First-principles data

tetragonal YScN2 (P4/mmm), (110) slab, 11.7 Å slab; PBEsol; work function φ: 3.3 eV
rhombohedral GeBi2Te4 (R3m), nanosheet, 2 ML; rev-vdW-DF2 (remark: doubtful); work function φ: 4.5 eV
Ta, film, in (110) orientation,, around 14 angstroms thick, outermost tantalum swapped out for molybdenum; PBEsol; work function φ: 4.5 eV
tetragonal Hf3TiCN3 (P4mm), (110) slab, 9.0 Å slab; PBE; work function φ: 2.5 eV
orthorhombic HfTiN (Pmn21), (100) slab, 9.4 Å slab; PBE; work function φ: 3.3 eV
bcc Fe (Im-3m), (110) slab, 8.0 Å slab; PBE; work function φ: 4.8 eV; vs expt.: work function = 5 eV (single crystal, (110) face)
alpha′-CoFe, (110) slab, 8.0 Å slab; PBE; work function φ: 4.9 eV
orthorhombic Ta2NbSi6 (C222), (001) slab, 19.7 Å slab; WC; work function φ: 4.3 eV
tetragonal SnCuO2 (P4mm), nanosheet, 2 ML; PBE+D3 (remark: doubtful); work function φ: 5.0 eV
monoclinic PdNiSi2 (P21/m), (001) slab, 5.9 Å slab; PBE; work function φ: 4.6 eV
tetragonal ZrCuSi2 (P4/nmm), (100) slab, 3.7 Å slab; WC; work function φ: 4.5 eV
AlB2, film, in (10-11) orientation,, around 12 angstroms thick, outermost aluminum swapped out for magnesium; PBEsol; work function φ: 4.0 eV
WGeSi, (010) film, about 8 Å thick ({001} on the underlying tetragonal axes), with Pt for the outermost Ge; PBE; work function φ: 4.7 eV
monoclinic TaMoS4 (C2/m), nanosheet, 2 ML; rev-vdW-DF2; work function φ: 6.2 eV
hexagonal TaWN2 (P-6m2), (11-20) slab, 8.7 Å slab; r2SCAN+SOC; work function φ: 4.6 eV
monoclinic W2MoSi6 (C2/m), (100) slab, 5.9 Å slab; PBEsol; work function φ: 5.0 eV
tetragonal CsMn2P2 (I4/mmm), (101) slab, 7.3 Å slab; revPBE; work function φ: 3.4 eV
half-Heusler MnPtSb, (110) slab, 11.0 Å slab; r2SCAN+rVV10; work function φ: 4.7 eV
BaZn2As2, film, in (101) orientation,, ≈8-Å-thick layer with the outermost As substituted by Bi, indices in the ordered crystal's lattice basis; PBE; work function φ: 3.6 eV
orthorhombic PtGe, (100) slab, 8.7 Å slab; PBEsol; work function φ: 4.9 eV
TiIrO4 (Cmmm), (010) surface, 9.8 Å film; PBE; work function φ: 5.9 eV
GdCuAs2 (P4/nmm), (100) surface, 7.9 Å film; r2SCAN; work function φ: 4.0 eV
orthorhombic TaWSi4 (Cmmm), (010) slab, 4.0 Å slab; PBE; work function φ: 4.6 eV
FeB-type TiSi (Pnma), (100) surface, 9.7 Å film; PBEsol; work function φ: 3.0 eV